First-principles data

Task: estimate the HSE06+D3 result for Kr in P63/mmc.
Answer: volume 56.6 Å³ per atom

Q: What does optB88-vdW give for FePt3 in R-3m (fixed MoPt3 cell)?
A: The net moment is 0.91 μB per atom.
In experiments on unstrained FePt3 (disordered, Fm-3m), the saturation moment per atom is 1 μB (disordered by plastic deformation, 24.9 at.% Fe).

Task: estimate the AM05 result for VNi6Si in P4/mmm.
Answer: density of states within about 0.2 eV of the Fermi level 0.764 states/eV per atom

Q: What does PBEsol give for Ti4CuNi in P4/mmm (external pressure of 8 GPa)?
A: The volume is 13.8 Å³ per atom.

Q: What does r2SCAN give for Ca2UCdO6 in Fm-3m?
A: The volume is 15.1 Å³ per atom.

Q: What does PBEsol give for TiFeCoSi in P4222?
A: The density of states within about 0.4 eV of the Fermi level is 0.712 states/eV per atom, the spin polarisation near the Fermi level is 23.74 %, the largest spin moment on one atom is 0.566 μB and the energy relative to the F-43m order is 138.1 meV/atom.

Task: estimate the r²SCAN+SOC result for Sr2Pt3LiBi4 in P-4m2.
Answer: energy of formation -0.59 eV per atom

Q: What does rev-vdW-DF2 give for SnIrSSe3 in Pm?
A: The volume is 22.2 Å³ per atom.

Q: What does mBEEF give for LuSc2ZnN in P4/mmm?
A: The volume is 18.0 Å³ per atom.

Task: estimate the r2SCAN result for InBiSe2 in P4/mmm.
Answer: volume 27.3 Å³ per atom

Task: estimate the HSE06 result for LaY3Si4 in Cm (Cm configuration, 44% heteroatomic pairs).
Answer: computed band gap 0.00 eV

Q: What does r2SCAN give for ordered Ga0.75Al0.25P0.25As0.75 in P3m1?
A: The lattice constant a is 3.958 Å, the lattice constant c is 13.05 Å, the density is 4.613 g/cm³, the mean distance to the nearest neighbour is 2.416 Å, the shortest distance from P to its first shell of neighbours is 2.372 Å and the longest distance from P to its first shell of neighbours is 2.405 Å.